DFT results

Within r2SCAN, the Sr-Rh-Zn-Al compound SrRhZnAl2 (I4mm, #107) (remark: without LO-TO splitting) is found to have a highest optical phonon frequency at Γ of 302 cm-1. Within evGW@r²SCAN, Na2LaBiTeS3 (Pm) (+0.5% uniaxial strain along [001]) is found to have a computed VBM–CBM gap of 3.12 eV. YZrGe (yttrium zirconium germanide) (P4/nmm, #129) was studied in r²SCAN+SOC, where its electronic DOS in a window of about ±0.2 eV centered on the Fermi energy equals 0.700 states/eV per atom. Within PBEsol, TiVC (I-42d) is found to have an E_form of -0.61 eV atom⁻¹.